Computed values

F⁻ + RuCl3⁺ ion-pair channel of gas-phase RuFCl3 under electron impact
functional: r²SCAN-D4//ωB97X-D3(BJ)
remark: not checked against measurements; a ground state's spin is unsure
thermochemical threshold Eth(0 K): 9.34 eV

amorphous InGaZnO4 quenched at 270 K/ps, O atom (bonded to 2 In, 1 Ga and 1 Zn; to 1 In, 1 Ga and 1 Zn without the defect; 3.55 Å from the defect) at an O vacancy holding one H (charge +1; as H on metal; the missing O was bonded to 2 In and 2 Zn; nearest metals In at 1.9 Å, In at 2.4 Å, Zn at 2.8 Å, Zn at 2.8 Å and Zn at 3.0 Å)
functional: LAK on r²SCAN geometries
remark: such values missed their lab check; a learned potential made the glass
¹⁷O C_Q: 1.85 MHz

InAs (F-43m, #216), tensile axis ∥ [111], all other σij = 0
functional: DFT-r2SCAN
stiffness of the softest long-wavelength acoustic mode at a tensile strain of 15%: 11.4 GPa

amorphous In-Ga-Zn oxide (In:Ga:Zn = 2:1:2), In atom (neighbours O at 2.07, 2.08, 2.14, 2.27 and 2.29 Å; nearest metal Ga at 3.00 Å; 5.42 Å from the defect) at an O vacancy (charge +1; the missing O was bonded to 2 In, 1 Ga and 1 Zn; nearest metals Ga at 1.8 Å, Zn at 1.9 Å, In at 2.7 Å, In at 2.8 Å and Zn at 3.3 Å)
functional: HSE06 on r²SCAN geometries
remark: a learned potential made the glass; this form is never the stable one in HSE06
s-like net spin within the atom's PAW radius: 0.001 electrons
p-orbital spin population in the atom's PAW sphere: 0.000 electrons
d-orbital spin population in the atom's PAW sphere: 0.000 electrons

adsorbed H2 on Rh(211) (cyclopentadienyl precoverage 2.2 nm⁻²), A = 1.78 nm²
functional: RPBE//rev-vdW-DF2
remark: the same calculation in rev-vdW-DF2 missed its lab check on clean surfaces; the layer rearranges into a higher form than its reference, and a lower one may exist; it may split as it lands; the clean surface's cell may differ in width
adsorption energy relative to that on the clean surface (positive = destabilized): 0.38 eV

OH⁻ attack on a SiH(SiH3)2-GeH3 cluster representing SiGe with Si–Ge bond rupture in aqueous medium, explicit solvation by 3 further H2O, 1 mol dm⁻³ etchant, by an associative mechanism
functional: LC-ωPBE-D3(BJ)/SMD//B3LYP-D4
remark: this method missed its lab check; the change with temperature is unreliable; ωB97M-V's barriers for Ge and SiGe are far above those from measured etch rates
log10 k (Eyring, per bond, k in s⁻¹, 80 °C, 1 M etchant): -0.4

pristine surface of amorphous Al2O3, S atom (in SH; bonded to H, and to Al of the surface) of reacted H2S (split into SH (on Al) and H (on O)), coverage 0.90 × 10¹⁴ cm⁻²
functional: HSE06 ΔSCF on r²SCAN+rVV10 geometries
remark: its lab check passed, but had no case like this; one small patch, and a learned potential made the glass; other products may be lower
S 2p3/2 core-level binding energy (CLBE, from the surface's pre-adsorption vacuum level, aligned to one measured peak): 167.67 eV

α-cristobalite SiO2(101) with 4.9 single silanols per nm², C atom (in C7H12NOZr; bonded to H, 2 C and Zr; one of 5 alike) of the adsorbed product of the step O-Zr(C5H5)(NMe2)2* + H2O → O-Zr(C5H5)(NMe2)(OH)* + HNMe2 (earlier: ZrCp(NMe2)3 binds at O-H and loses NMe2 as HNMe2), coverage 0.61 per nm²
functional: r²SCAN+rVV10
remark: the product may have lower forms
bond length d(C-H): 1.08 Å
length of the shortest carbon–carbon bond: 1.41 Å
longest C–C bond length: 1.42 Å
bond length d(C-Zr): 2.53 Å
height along the surface normal, measured from the adsorbate-free slab's topmost heavy atom: 1.9 Å

hydroxylated monoclinic ZrO2(-111) with 4.5 bridging OH nm⁻², reaction O-[C4H12NSi]* + Zr(NMe2)4 → O-Zr(NMe2)3* + [C4H12NSi]NMe2* (Zr(NMe2)4 = tetrakis(dimethylamido)zirconium) at a full inhibitor layer of bis(dimethylamino)dimethylsilane (bound by SiMe2(NMe2)2 + H* → SiC4H12N* + C2H7N; 2.3 per nm²), at a gas pressure of 10 Pa, in a 1.33 nm² simulation cell
functional: transition-state theory on rev-vdW-DF2//r²SCAN+rVV10
remark: not checked against measurements; from a constrained structure, not a true saddle; the reference layer relaxed to a lower form; with estimated vibrations
activation energy of the reaction from the adsorbed state, from the local Arrhenius slope at 250 °C: 4.11 eV
log10(k/s⁻¹) from the adsorbed state at 250 °C: -32.7
decadic logarithm of the reaction probability per incident molecule at 250 °C: -47.6

zinc-blende GaAs (F-43m), vanadium (V, which isn't a vacancy) on Ga's site, net spin 2 μB at charge 0 and 3 μB at charge -1
functional: DD-r²SCAN
remark: such barriers missed their lab check, and real ones can be far lower
classical barrier to electron trapping by the defect in charge state 0, from configuration-coordinate curves: 0.00 eV
Marcus electron-capture barrier, q = 0: 0.00 eV
Marcus barrier for hole capture in charge state -1: 1.70 eV

ZnEt2 adsorbed on a free monolayer of WS2, molecular adsorption, coverage 0.72 nm⁻²
functional: HSE06-D3//r²SCAN+rVV10
remark: not checked against measurements
adsorption energy, negative when adsorption is favourable: -0.77 eV

gas-phase ion-pair formation e⁻ + Sn(hmds) → Sn⁺ + hmds⁻ + e⁻, hmds: bis(trimethylsilyl)amido
functional: B2GP-PLYP-D3(BJ)//ωB97X-D3(BJ)
remark: not checked against measurements
thermochemical threshold Eth(0 K): 7.87 eV

P in place of one Ti atom 1.0 Å below the Si-terminated C54-TiSi2(111) surface, axes a < b < c, P relaxes off the site
functional: BEEF-vdW on rescaled rev-vdW-DF2 geometries
remark: the same calculation in rev-vdW-DF2 missed its lab check on pure metals; the clean surface is partly reconstructed; metastable, as the impurity lies lower away from the site
substitution energy E_sub with PH3 gas minus 3/2 H2 as the P reservoir and solid Ti as the Ti reservoir: 1.90 eV
segregation energy relative to the equivalent site 4.7 Å below the surface (negative if this site is favored): -1.98 eV

hexagonal GaN, F_i, N↑ − N↓ equivalent to 1 μB at q = 0 and 0 μB at q = -1
functional: HISS
remark: one charge is never the lowest (negative U); such barriers missed their lab check, and real ones can be far lower
classical barrier to electron trapping by the defect in charge state 0, from configuration-coordinate curves: 0.39 eV

W at an Ta site in a-TaN, averaged over sites
functional: DFT-r2SCAN
remark: a learned potential made the glass
W Bader charge: 1.36 e
Bader atomic volume of W: 13.5 Å3
magnetic moment of W: 0.0 μ_B
shortest interatomic distance from W: 2.04 Å

bare CoSi2(111), ending in a Si-Co-Si trilayer, Pt atom (bonded to 8 C) of intact adsorbed Pt(MeCp)Me3, coverage 0.91 per nm²
functional: RPBE ΔSCF on r²SCAN+rVV10 geometries
remark: its lab check passed, but had no case like this; its calibration, in a metal, may not carry over; a charge-transfer final state, so the main line may lie higher; less sure for a transition metal in a compound
Pt 4f7/2 core-level binding energy (CLBE, Fermi-level reference, aligned to one measured peak): 73.36 eV

V3Si (Pm-3n, #223), random distribution of silicon vacancies, 25% of Si sites, equivalent to 6.2 per 100 total lattice sites
functional: r²SCAN on PBEsol geometries
remark: many defects may have changed form on relaxing
estimated relative weight of V states in the Fermi-level PDOS: 100 %
estimated relative weight of Si states in the Fermi-level PDOS: 0.0 %

Pca2_1 HfO2:(Gd,Ge) with 12.5% Gd and 6.25% Ge on the cation sublattice and 3.12% charge-compensating V_O on the O sublattice, zero stress, single Hf26Gd4Ge2O62 SQS, lowest-energy unconstrained switching path found, 32 f.u. reversed
functional: DFT (LDA)
remark: not checked against measurements
ferroelectric switching energy barrier: 108.0 meV per formula unit

Hf (P63/mmc, #194), Ru impurity
functional: DFT-r2SCAN
remark: this method missed its lab check on differences between solutes
equilibrium activation energy for diffusion by the vacancy mechanism, relative to its most stable site: 3.21 eV

amorphous HfO2 with 6.7 OH per nm², reaction O-H* + Hf(NMe2)4 → O-Hf(NMe2)3* + HNMe2 (Hf(NMe2)4 = tetrakis(dimethylamido)hafnium) at a full inhibitor layer of benzenethiol (bound by PhSH + OH* → C6H5S* + H2O; 4.2 per nm²), 1.19 nm² cell
functional: optB88-vdW//r²SCAN+rVV10
remark: not checked against measurements; a surface atom is drawn up, over an unknown barrier; one patch of a glass that a learned potential made; other bonds change too
reaction energy from the separated reactants to the separated products: 0.57 eV

single Co atom on freestanding 1T-PtS2 monolayer with one S vacancy in the top S layer
functional: r²SCAN+rVV10
remark: not checked against measurements; assumes that the spin changes freely
ΔE‡ for downward passage through the sheet, relative to the landing site on the upper face: 2.05 eV
Ea for penetration of the sheet from below, from the landing site: 1.53 eV

Ta (P42/mnm, #136), Ru_i
functional: DFT-r2SCAN
remark: not checked against measurements
impurity formation energy of Ru with μ_Ru = E_bulk(Ru): 2.00 eV

CClBr2I → CClBrI + Br (gas phase)
functional: ωB97M-V//ωB97X-D3(BJ)
remark: not checked against measurements
energy required to break the bond at T = 0 K: 2.19 eV

TaAl3 (I4/mmm, #139), Ta_Al, Al site (2b) in the TiAl3-type structure
functional: PBEsol + defect scattering theory
remark: not checked against measurements; only the initial slope, as a whole at.% may add far less; may not be converged with the cell's size; spin-orbit coupling would change it
direction-averaged residual resistivity per atomic percent in the dilute limit: 85.0 μΩ cm per at.%